{"compound": "chlorine–nitrogen-vacancy complex in the vicinity of the Si(001)–Si2N2O interface", "system": "at a depth of 0.2 Å in the Si from interface 1", "method": "r²SCAN", "remark": "one site in one model; not checked against measurements", "energy gain on capture of a free Cl atom (positive if bound) without change of the charge state 0 [eV]": 2.00, "energy gained on binding a free chlorine atom when the Fermi level lies at silicon mid-gap [eV]": 2.09, "dissociation energy to release a free Cl atom with the Fermi level at the CBM of Si (positive if bound) [eV]": 1.77}
{"compound": "chlorine–oxygen-vacancy complex in the vicinity of the Si(001)–HfSiO4 interface", "system": "0.4 Å inside the amorphous HfSiO4 layer from interface 1, the top (001) Si face", "method": "r²SCAN", "remark": "one site in one model; not checked against measurements", "E_bind (isolated Cl atom reference, EF = E_VBM(Si), > 0 if bound) [eV]": 3.02, "energy gained on binding a free chlorine atom when the Fermi level lies at silicon mid-gap [eV]": 2.65, "dissociation energy to release a free Cl atom with the Fermi level at the CBM of Si (positive if bound) [eV]": 2.27}
{"compound": "an O vacancy with added Cl near the interface of orthorhombic HfO2(100) on amorphous SiO2", "system": "0.7 Å into the orthorhombic HfO2 from interface 1", "method": "r²SCAN", "remark": "one site in one model; not checked against measurements", "energy gain on capture of a free Cl atom (positive if bound) without change of the charge state +1 [eV]": 3.49, "energy gain on capture of a free Cl atom (positive if bound) without change of the charge state 0 [eV]": 2.89, "binding energy (positive if bound) relative to a free Cl atom (Fermi level at the CBM of orthorhombic HfO2) [eV]": 3.13}
{"compound": "an O vacancy with added Cl near the interface of orthorhombic Hf0.5Zr0.5O2(100) on amorphous SiO2", "system": "0.7 Å into the orthorhombic Hf0.5Zr0.5O2 from interface 1", "method": "r²SCAN", "remark": "one site in one model; a lower state of another sort isn't counted; not checked against measurements", "binding energy (positive if bound) relative to a free Cl atom (Fermi level at the VBM of orthorhombic Hf0.5Zr0.5O2) [eV]": -0.22, "binding energy (positive if bound) relative to a free Cl atom (Fermi level at mid-gap of orthorhombic Hf0.5Zr0.5O2) [eV]": 2.00}
{"compound": "As dangling-bond defect (two As–Ga back bonds, one As–In) after Cl addition, in the interfacial region of Al2O3 on In0.5Ga0.5As(110)", "system": "1.0 Å into the In0.5Ga0.5As from interface 2, lower (110) face of In0.5Ga0.5As against Al2O3", "method": "r²SCAN", "remark": "one site in one model; the site was built around H, so may be tight; a lower structure may be missing; the passivant doesn't stay bonded at the defect; the defect moves or rebonds away from this site; not checked against measurements", "energy gain on capture of a free Cl atom (positive if bound) without change of the charge state -1 [eV]": 0.49}
{"compound": "an N vacancy with added Cl near the interface of Al2O3 on Al0.25Ga0.75N(0001)", "system": "1.5 Å into the Al0.25Ga0.75N from interface 1, the Ga face, (0001), of Al0.25Ga0.75N against Al2O3", "method": "r²SCAN", "remark": "one site in one model; the defect moves or rebonds away from this site; not checked against measurements", "energy gain on capture of a free Cl atom (positive if bound) without change of the charge state +2 [eV]": 2.35, "energy gain on capture of a free Cl atom (positive if bound) without change of the charge state +1 [eV]": 0.57, "binding energy with respect to free atomic chlorine for a mid-gap Fermi level in Al0.25Ga0.75N (positive means favourable) [eV]": 1.93, "Cl binding energy Eb (free-atom reference, positive if bound, EF at the Al0.25Ga0.75N CBM) [eV]": 0.74}
{"compound": "near-interfacial C DB (three back bonds to Si) with added Cl in a stack of Al2O3 on (0001)-face 4H-SiC", "system": "at a depth of 1.0 Å in 4H-SiC, measured from interface 2 between its C face (000-1) and Al2O3", "method": "r²SCAN", "remark": "one site in one model; the site was built around H, so may be tight; a lower structure may be missing; includes a wider rearrangement of the stack; not checked against measurements", "energy gain on capture of a free Cl atom (positive if bound) without change of the charge state 0 [eV]": 2.34, "energy required to remove the bound Cl as a free atom when the Fermi level lies at the 4H-SiC valence band maximum (VBM) [eV]": 2.34}
{"compound": "O vacancy with added Cl near the interface of amorphous Al2O3 on ZnO(11-20)", "system": "0.5 Å from interface 1 on the amorphous Al2O3 side", "method": "HISS", "remark": "one site in one model; a lower structure may be missing; not checked against measurements", "binding energy relative to an isolated Cl atom (positive if bound) with the Fermi level at the valence band maximum of ZnO [eV]": -1.06, "binding energy with respect to free atomic chlorine for a mid-gap Fermi level in ZnO (positive means favourable) [eV]": 0.66, "Cl binding energy Eb (free-atom reference, positive if bound, EF at the ZnO CBM) [eV]": 2.38}
{"compound": "an O vacancy with added Cl near the interface of SiO2 on Si0.75Ge0.25(001) strained to Si", "system": "0.3 Å into the Si0.75Ge0.25 from interface 1", "method": "r²SCAN", "remark": "one site in one model; not checked against measurements", "energy gain on capture of a free Cl atom (positive if bound) without change of the charge state 0 [eV]": 2.38, "binding energy relative to an isolated Cl atom (positive if bound) with the Fermi level at the valence band maximum of Si0.75Ge0.25 [eV]": 3.00, "binding energy with respect to free atomic chlorine for a mid-gap Fermi level in Si0.75Ge0.25 (positive means favourable) [eV]": 2.71, "Cl binding energy Eb (free-atom reference, positive if bound, EF at the Si0.75Ge0.25 CBM) [eV]": 2.44}
{"compound": "near-interface Ga dangling bond (three N neighbours) with an extra Cl, SiO2 on polar-face Al0.25Ga0.75N", "system": "0.6 Å inside Al0.25Ga0.75N from interface 1, where its (0001) metal face meets SiO2", "method": "r²SCAN", "remark": "one site in one model; the site was built around H, so may be tight; a lower structure may be missing; the passivant also bonds to other atoms; a nearby site is lower; a lower state of another sort isn't counted; not checked against measurements", "energy gain on capture of a free Cl atom (positive if bound) without change of the charge state -1 [eV]": 3.40}